First-principles data

At the rigid-ion Morse (force field) level, MgZnO2 in R-3m (+1.6% uniaxial strain along [0001]) shows a volume of 9.4 Å³/atom.

According to r2SCAN, In4GaN5 in R3m has a formation energy of -0.15 eV/atom.

According to r2SCAN, W3Te4 in No. 176 has a volume of 24.5 Å³/atom.

According to r2SCAN, HfTi2AlB in No. 123 has a density of states within about 0.2 eV of the Fermi level of 0.536 states/eV per atom.

At the sX-LDA level, ordered Ba0.8Ca0.2Te in No. 166 shows a computed smallest direct gap of 2.389 eV.

According to AM05, SrOs2O6 in No. 162 has a volume of 13.9 Å³/atom.

At the PET-OMat-S (machine-learned potential) level, NbNiPt in No. 15 shows a formation energy of -0.47 eV/atom.

According to HSE06, Ru3Zr2Si in P-3m1 (remark: doubtful: it includes the strain energy of another functional's geometry) has a formation energy of -0.93 eV/atom.

At the PET-OMat-S (machine-learned potential) level, zinc metavanadate in No. 5 (+1.5% equibiaxial strain in (100)) shows a volume of 14.9 Å³/atom.

According to r2SCAN, In2Al3As3P2 in No. 160 (+0.5% equibiaxial strain in (0001)) has a volume of 24.2 Å³/atom.

At the r²SCAN+rVV10 level, barium carbonate in No. 160 (+0.5% equibiaxial strain in (0001)) (remark: doubtful: it relaxed to a cell whose proportions differ from the given one's by over 8%) shows an energy relative to the unstrained cell of 0.226 meV/atom and a mean in-plane stress, positive in tension of 0.472 GPa.

At the PBEsol level, LaYAgMg in No. 99 shows a computed band gap of 0.00 eV.

At the r2SCAN level, TiGeSi in No. 123 (in the WGeSi lattice) shows a density of states within about 0.2 eV of the Fermi level of 0.778 states/eV per atom, a Drude plasma energy (mean over directions) of 5.798 eV, a Drude plasma energy (in the basal plane) of 6.072 eV, a Drude plasma energy (along c) of 5.207 eV, a resistivity times mean free path, ρλ (mean over directions) of 8.358 10⁻¹⁶ Ω m² and a resistivity times mean free path, ρλ (in the basal plane) of 7.516 10⁻¹⁶ Ω m².

At the evGW0@r²SCAN level, In3Ga2AlP6 in No. 21 shows a computed band gap of 2.08 eV.

At the r²SCAN-L level, ordered GaSe0.5S0.5 in No. 160 (-1% equibiaxial strain in (0001)) shows a computed band gap of 1.67 eV.

According to HSE06, NaLi2BiBr6 in No. 148 has a volume of 29.9 Å³/atom.

According to AM05, In4Al4PAs7 in No. 160 has a mean electron effective mass of 0.05 m_e.

At the r2SCAN level, ZrNi4Ag in No. 216 (-1.2% equibiaxial strain in (001)) shows a volume of 12.8 Å³/atom.

According to r2SCAN, Mn2NiPt9 in P-3m1 (+0.8% biaxial strain in the (0001) plane) has a volume of 14.9 Å³/atom.

At the vdW-DF3-opt1 level, MgCdSn2P4 in No. 82 shows a volume of 25.1 Å³/atom.

According to PET-MAD-S 1.6 (machine-learned potential), Ti2WC2Si in P3m1 has a volume of 12.0 Å³/atom.

At the PBEsol level, YCuSSe in Cmm2 shows a transverse speed of sound in a polycrystal of 2.227 km/s and an elastic Debye temperature of 269.5 K.

According to r2SCAN, ordered In0.75Al0.25Sb in No. 6 has a volume of 33.6 Å³/atom.

At the MS1 level, MgCuAl in No. 189 shows a volume of 16.2 Å³/atom.